Task: estimate the r2SCAN+D4 result for tetragonal uranium tetraboride [No. 127].
Answer: site-resolved spin magnetic moment of U 1.80 μ_B

Q: What does HSE06 hybrid DFT give for tetragonal uranium diarsenide [No. 129]?
A: The site-resolved spin magnetic moment of U is 1.94 μ_B.
As measured, it has an ordered moment of 1.6 μB (tetragonal, for U, neutron diffraction).

Q: What does revPBE+D3 give for UO2 [Fm-3m]?
A: The site-resolved spin magnetic moment of U is 1.66 μ_B.
Experimentally, UO2 (Fm-3m) has an ordered moment of 1.8 μB (fluorite, for U, 0 K).

Q: What does r2SCAN+rVV10 give for cubic uranium trialuminide [No. 221]?
A: The site-resolved spin magnetic moment of U is 2.29 μ_B.